Ta solute in the Σ19 (331)/[11̄0] symmetrical tilt grain boundary of fcc Cu, 1 solute atom per 1.11 nm²; DFT (PBEsol) (remark: only its sign in r2SCAN was checked against measurements); Rice-Wang change in work of separation per solute atom, solute at its most stable site on either fracture surface (negative if embrittling) 0.19 eV